| formula | symmetry | method | remark | average volume per atom [Å^3/atom] |
|---|---|---|---|---|
| S$_{4}$SnZn$_{3}$ | Pm | DFT (LDA) | doubtful: it relaxed to a cell whose proportions differ from the given one's by over 8% | 21 |
| MoS$_{8}$VW$_{2}$ | P3m1 | PBE+D3(BJ) | - | 17 |